When B2 NiGa (space group Pm-3m) is calculated with DFT-r2SCAN, the elastic constant C44 is 97.72 GPa, the Drude plasma energy (mean over directions) is 7.402 eV, the resistivity times mean free path, ρλ (mean over directions) is 7.071 10⁻¹⁶ Ω m² and the Poisson's ratio (Hill average) is 0.372.
We ran PET-OMat-S (machine-learned potential) on NiCuAl3 (space group P3m1) and found that its elastic constant C44 is 72.93 GPa, its Poisson's ratio (Hill average) is 0.231, its longitudinal speed of sound in a polycrystal is 6.883 km/s, its transverse speed of sound in a polycrystal is 4.071 km/s and its elastic Debye temperature is 553.8 K.
We ran DFT (LDA) on half-Heusler TiPdGe and found that its elastic constant C44 is 81.58 GPa, its Poisson's ratio (Hill average) is 0.339, its longitudinal speed of sound in a polycrystal is 5.621 km/s, its transverse speed of sound in a polycrystal is 2.772 km/s and its elastic Debye temperature is 363.7 K.
We ran PET-OMAD-S (machine-learned potential) on CdZnS2 (space group R3m) and found that its elastic constant C44 is 20.77 GPa, its Poisson's ratio (Hill average) is 0.339, its longitudinal speed of sound in a polycrystal is 4.615 km/s, its transverse speed of sound in a polycrystal is 2.277 km/s and its elastic Debye temperature is 272.1 K.